monoclinic ScInAlN3 in Cm by PET-MAD-S 1.6+D3(BJ) (machine-learned potential) (remark: without LO-TO splitting) => highest zone-center phonon 736 cm⁻¹
CoTaSi2 in Pmmm by DFT-PBE => volume 13 Å³ per atom
orthorhombic Si3Ge2Sn in Imm2, +1% biaxial strain in the (001) plane, other dimensions held by GFN1-xTB (tight binding) => energy relative to the unstrained cell 2.503 meV/atom, mean in-plane stress, positive in tension 1.614 GPa
HfSiTe, freestanding sheet, +1% biaxial strain in its plane by SevenNet-0 (machine-learned potential) => lowest optical phonon at the zone centre (negative if imaginary) 41.63 cm⁻¹
In4AlGaSe3S3 in Cm by DFT (LDA) => hole mass (harmonic mean over directions) 0.406 m_e
Zr3TiO8 in P-4m2, at 6 GPa by DFT-PBEsol => lattice constant a 3.510 Å, lattice constant c 10.17 Å, density 5.958 g/cm³, mean distance to the nearest neighbour 2.027 Å, shortest distance from O to its first shell of neighbours 1.983 Å, longest distance from O to its first shell of neighbours 2.047 Å
L21 VFe2Al, +2% biaxial strain in the (110) plane, other dimensions held by DFT-PBE (remark: without LO-TO splitting) => highest zone-center phonon 361 cm⁻¹
monoclinic AlNbO4, +1% uniaxial strain along [100], other dimensions held by DFT-PBE => theoretical smallest direct gap 3.862 eV
Ba2HgZnO4 in P4/mmm, -1% biaxial strain in the (001) plane by DFT-PBEsol => theoretical band gap 0.0 eV
trigonal LaLuAl2O6 in P-3m1 by DFT-r2SCAN => theoretical smallest direct gap 4.360 eV
TaS2, sheet by DFT-PBE => density of states within about 0.2 eV of the Fermi level 0.734 states/eV per atom
vacancy-ordered double perovskite Cs2PtBr6 in Fm-3m by DFT-r2SCAN => volume 35 Å³ per atom
orthorhombic ZrTiNbN3 in Imm2, -2.25% uniaxial strain along [100] by DFT-PBE => lattice constant a 3.051 Å, lattice constant b 4.442 Å, lattice constant c 9.525 Å, density 7.050 g/cm³, mean distance to the nearest neighbour 2.164 Å, shortest distance from Ti to its first shell of neighbours 2.109 Å
CdCl2-type MgCl2 by PBE+D3(BJ) (remark: without LO-TO splitting) => highest zone-center phonon 348 cm⁻¹
orthorhombic CaTi2O4 in Cmcm, +1.6% uniaxial strain along [010] by DFT-PBE => density of states within about 0.4 eV of the Fermi level 0.420 states/eV per atom, energy relative to the unstrained cell 1.802 meV/atom, uniaxial stress, positive in tension 3.452 GPa
orthorhombic ordered W0.5Mo0.5 in Cmmm by DFT-r2SCAN => volume 16 Å³ per atom